N-on-O substitutional defect near the amorphous Al2O3/amorphous InGaZnO4 heterointerface, 6.6 Å deep in the a-InGaZnO4 layer measured from interface 2, bonded to 2 Ga, 1 In and 1 Zn
functional: HSE06
remark: one site in one model; the glass itself may hold the carrier; includes a wider rearrangement of the stack; not converged with the cell's size; an unsure charge correction; this method missed its lab check
transition level above valence band of amorphous InGaZnO4 (+5/-1): 2.03 eV
transition level below conduction band of amorphous InGaZnO4 (+5/-1): 0.60 eV
transition level above valence band of amorphous Al2O3 (+5/-1): 1.96 eV
transition level below conduction band of amorphous Al2O3 (+5/-1): 3.47 eV

oxygen interstitial close to the amorphous SiO2/amorphous InGaZnO4 interface, site in a-InGaZnO4 at 3.7 Å from interface no. 1, bound to 1 O in the +2 state and to 2 Ga plus 1 In in the -2 state
functional: r2SCAN
remark: one site in one model; the glass itself may hold the carrier; includes a wider rearrangement of the stack; the defect moves or rebonds away from this site; not converged with the cell's size; its depth differs with its charge; the same calculation in HSE06 missed its lab check
transition level above valence band of amorphous InGaZnO4 (0/-2): 1.03 eV